| Compound | Space group | Case | Functional | Remark | Result | experimental value |
|---|---|---|---|---|---|---|
| GaSc3 | Pm-3m, cubic | - | GGA-PBEsol | - | density of states within about 0.4 eV of the Fermi level 1.302 states/eV per atom; shear modulus (Hill average) 40.82 GPa; Young's modulus (Hill average) 102.3 GPa; elastic constant C11 112.1 GPa; elastic constant C12 47.40 GPa; elastic constant C44 47.68 GPa | - |
| YB6 | Pm-3m | - | LDA | - | density of states within about 0.4 eV of the Fermi level 0.122 states/eV per atom | - |
| (010) WYN3 surface | C2/m, monoclinic | 5.3 Å thick film | GGA-PBEsol | - | surface energy 1.62 J/m2 | - |
| thortveitite-type indium germanate | - | Si-for-Ge substitution, dopant: Si, 16.7% | HSE | - | computed widest gap near the Fermi level 4.019 eV; computed gap between filled and empty levels 4.019 eV | undoped In2Ge2O7 (C2/m): band gap = 4.43 eV |
| CdPb2Te3 | Immm, orthorhombic | - | r²SCAN | - | lattice constant a 4.498 Å; lattice constant b 6.467 Å; lattice constant c 13.46 Å; density 7.717 g/cm³; mean distance to the nearest neighbour 3.117 Å; shortest distance between two atoms 3.047 Å | - |
| Li7KO4 | P-43m, cubic | - | r²SCAN | doubtful: the cell and its end members may not have kept one structure | energy of mixing from Li2O and K2O in the Fm-3m structure 229.8 meV/atom | - |
| Al3GaIn2P6 | C2, monoclinic | - | r²SCAN | - | lattice constant a 5.604 Å; lattice constant b 16.89 Å; lattice constant c 5.604 Å | - |
| Ga3Al3N5Sb | P3m1 | - | rev-vdW-DF2 | - | density of states within about 0.4 eV of the Fermi level 0.103 states/eV per atom | - |
| RuFeLaGe2 | I-4m2, tetragonal | neutral C at an interstitial site, relative to the pure elements, supercell of 25 atoms | GGA-PBEsol | doubtful: the cells may be in different spin or electronic states, so their differences needn't come from the stated change | formation energy 1.23 eV | - |
| Cu6SeS3Cl4 | R3, rhombohedral | - | MACE-MPA-0 (machine-learned potential) | - | bulk modulus 42 GPa | - |
| Bi5Sn2Ba4 | P-1, triclinic | neutral O at an interstitial site, relative to the pure elements, supercell of 33 atoms | BLYP | doubtful: it includes the strain energy of another functional's geometry | formation energy -3.07 eV | - |
| (11-20) AuSb surface | R-3m, rhombohedral | 4.1 Å thick film | SevenNet-0 (machine-learned potential) | - | surface energy 0.26 J/m2 | - |